DFT results

When a neutral Se atom on P's site in H-covered GaP(001)-2×2 (one H on each dimer, 1.18 nm² cell) is calculated with rev-vdW-DF2//r²SCAN+rVV10 (remark: r2SCAN+rVV10 missed its lab check; includes a rearrangement of the surface), the segregation energy from the ninth atomic layer to the top atomic layer (a covered site) (negative if favourable) is -0.40 eV and the segregation energy from the ninth atomic layer to the top atomic layer (a threefold site next to one anion) (negative if favourable) is -1.02 eV.